Computed values

compound & symmetry & theory & V/N [Å³ per atom] \\
\hline
WAgBa2O6 & #12 & r²SCAN & 14.6 \\
Er2NdLi3Se6 & #12 & r²SCAN & 23.4 \\
La4Mg3Rh2 & P2/m & r²SCAN & 27.9 \\
GaPd6Ba2Ge & #12 & r²SCAN & 21.8 \\
Na3Cr3NbS8 & R-3m & r²SCAN & 19.0 \\
PtAgIO6 & #163 & r²SCAN & 13.3 \\
KIn3Cl4 & P2/c & r²SCAN+rVV10 & 29.3 \\
MnCuO2F2 & #65 & r²SCAN+U+rVV10 & 11.1 \\
PuI4 & #2 & r²SCAN+rVV10 & 41.4 \\
LaCoSb2 & I4/mmm & r²SCAN & 24.8 \\
HfFe5P3 & P21/m & r²SCAN & 11.9 \\
BiCs2Sb2 & #69 & r²SCAN+rVV10 & 47.5 \\